DFT results

tetragonal Fe₆AlAsN₂ (space group I4̄2m, #121), (100) surface plane, 7.8 Å film
functional: DFT-PBE
density of states within about 0.2 eV of the Fermi energy: 0.945 states/eV per atom
spin polarization P close to the Fermi level: -29.66 %
largest single-site spin moment (m_max): 1.823 μB

rhombohedral Ti₂CN (space group R3̄m, #166), neutral Ti vacancy, 28-atom cell, from the pure elements
functional: DFT-r2SCAN
remark: doubtful: it includes the strain energy of another functional's geometry
formation enthalpy: 5.75 eV

monoclinic NbWTe₄ (space group Cm, #8), two-dimensional (2D) nanosheet, 2 layers
functional: PBE+D3(BJ)
cleavage energy: 0.69 J/m^2

monoclinic WGeSi (space group Cm, #8)
functional: LAK
density of states within about 0.4 eV of the Fermi energy: 0.127 states/eV per atom

tetragonal NbWCr₂N₂ (space group P4mm, #99), (110) surface plane, 8.5 Å film
functional: DFT (LDA)
remark: doubtful
WF: 4.30 eV

Cr₂IBr₅, two-dimensional (2D) nanosheet
functional: DFT-r2SCAN
remark: doubtful
ionization potential (IP): 6.70 eV

delafossite PdCoO₂ (space group R3̄m, #166), (112̄0) surface plane, 7.0 Å film
functional: PET-OMAD-S (machine-learned potential)
E_surf: 1.71 J/m^2

ZnTe
functional: PET-OMat-S (machine-learned potential)
E_form: -0.48 eV/atom
experimental value: formation enthalpy -119.3 kJ/mol (298 K)

monoclinic W₂TiVS₅Te₃ (space group Cm, #8)
functional: r2SCAN+D3(BJ)
average distance between V and its 4 nearest neighbours: 2.359 Å
average distance between Ti and its 4 nearest neighbours: 2.407 Å

tetragonal Pb₂ZnO₃ (space group P4mm, #99), Al on the Zn site (site 1 of 2), 1 in 4
functional: rev-vdW-DF2
substitution energy: -1.75 eV

molybdomenite (PbSeO₃), two-dimensional (2D) nanosheet, 2 layers
functional: DFT-r2SCAN
CBM depth below vacuum: 2.43 eV

B3 MgO, (110) surface plane, 21.2 Å film
functional: DFT-PBE
CBM depth below vacuum: 2.65 eV
experimental value: MgO (Fm-3m): electron affinity 1 eV

rhombohedral Au₄Ag (space group R3̄m, #166), (101̄1) surface plane, 7.4 Å film
functional: EAM (force field)
E_surf: 1.09 J/m^2

orthorhombic KBa₂AsBr₂ (space group Amm2, #38)
functional: DFT-PBE
volume per atom: 39.2 Å3/atom

tetragonal Ba₃GeO₅ (space group I4/mcm, #140)
functional: SCAN
remark: doubtful: it includes the strain energy of another functional's geometry
E_form: -2.80 eV/atom

monoclinic PdPb₂Sn₂ (space group P2/c, #13), (100) surface plane, 12.0 Å film
functional: DFT-PBEsol
WF: 3.94 eV